Calculations on a single oxygen vacancy near the interface between (100)-oriented orthorhombic Hf0.5Zr0.5O2 and the amorphous Al2O3 beneath it (4.2 Å into the amorphous Al2O3 from interface 1, at a site bonded to 3 Al, Fermi level at the VBM of orthorhombic Hf0.5Zr0.5O2, against O2 molecules) with r²SCAN (remark: one site in one model; not checked against measurements) yield a defect formation energy E_f for q = +1 of 3.90 eV and a defect formation energy E_f for q = 0 of 6.85 eV.

With r²SCAN+rVV10//rev-vdW-DF2, we obtain for atomic H adsorbed on Al/Co-terminated CoAl(110) precovered with 7.7 Cl per nm² (0.91 nm² cell) (remark: the same calculation in rev-vdW-DF2 missed its lab check on clean surfaces; the slab's lower magnetic state isn't used) a formation energy w.r.t. H2 gas of -0.68 eV and a ΔΔE_ads vs. clean surface (positive = weaker binding) of 0.18 eV.

Calculations on amorphous gallium zinc oxide (Ga:Zn = 1:2 in atomic ratio) with interstitial fluorine (site where it relaxes to a fluoride ion in the -1 charge state, d(F–Zn) = 1.91, 2.11, 2.32 Å, EF = EC, μ_F = ½E(F2)) with HSE (remark: a learned potential made the glass; not checked against measurements; one site in one model) yield an E^f (q = -1) of -3.89 eV.

With HISS, we obtain for interstitial oxygen near the interface between Si4O5N2 and Si(001) (2.3 Å into the Si from interface 1, bonded to 2 Si at charge 0, Fermi level at the VBM of Si, against O2 molecules) (remark: one site in one model; not checked against measurements) a defect formation energy E_f for q = 0 of -3.42 eV.

With optB88-vdW//rev-vdW-DF2, we obtain for RhCp adsorbed on Rh(100) (remark: the same calculation in rev-vdW-DF2 missed its lab check) a formation energy E_f with respect to solid rhodium and gaseous CH4 and H2 of 4.38 eV.

With RPBE//rev-vdW-DF2, we obtain for CH3CH(CH3)NCCH3 adsorbed on Al/Cu-terminated η2-CuAl(001) (axes b < c < a) (remark: the same calculation in rev-vdW-DF2 missed its lab check) an energy of formation from CH4(g), NH3(g) and H2(g) of 4.82 eV.

Calculations on CH3CCH2 on Hf/N-terminated HfN(100) with RPBE//rev-vdW-DF2 (remark: the same calculation in rev-vdW-DF2 missed its lab check) yield a formation energy referenced to gas-phase CH4 and H2 of 3.35 eV.

Calculations on cyclo[CCHCHCHCH] adsorbed on Ru/Si-terminated CsCl-type RuSi(110) precovered with 14.4 Si per nm² (supercell area of 0.97 nm²) with rev-vdW-DF2 (remark: this method missed its lab check on clean surfaces) yield a formation energy referenced to gas-phase CH4 and H2 of 5.83 eV and a ΔΔE_ads vs. clean surface (positive = weaker binding) of 0.14 eV.

Calculations on vacant O site in amorphous Ga–Zn oxide (Ga:Zn = 1:5) (10-site average, 4 Zn around the O site, Fermi level at the CBM, chemical potential from ½O2) with HSE (remark: a learned potential made the glass; not checked against measurements) yield an E^f (q = +2) of 3.95 eV.

Calculations on SiH2I(ads) on (Co,Si)-terminated CoSi(100) with Cl preadsorbed at 8.5 nm⁻² (supercell area of 1.17 nm²) with optB88-vdW//rev-vdW-DF2 (remark: the same calculation in rev-vdW-DF2 missed its lab check on clean surfaces; the surface itself rearranges; the layer rearranges into a higher form than its reference, and a lower one may exist) yield an energy of formation from SiH4(g), HI(g) and H2(g) of -0.35 eV and a ΔΔE_ads vs. clean surface (positive = weaker binding) of 2.19 eV.

With HSE, we obtain for Si on Ga's site near the interface of amorphous SiO2 on amorphous InGaZnO4 (1.8 Å into the amorphous InGaZnO4 from interface 2, at a site bonded to 5 O, Fermi level at the VBM of amorphous InGaZnO4, against Si and α-Ga) (remark: one site in one model; not converged with the cell's size; a hybrid's energy for a metal is a doubtful reference; not checked against measurements) a defect formation energy E_f for q = +1 of -4.04 eV.

Calculations on oxygen vacancy near the a-ZrO2/a-SiO2 interface (with the Fermi level at the a-ZrO2 VBM and O2 molecules as reference state, 0.6 Å into a-ZrO2 from interface 2, bonds to 1 silicon and 2 zirconium) with r²SCAN (remark: one site in one model; the defect moves or rebonds away from this site; a lower structure may be missing; not checked against measurements) yield a defect formation energy E_f for q = +2 of -1.00 eV.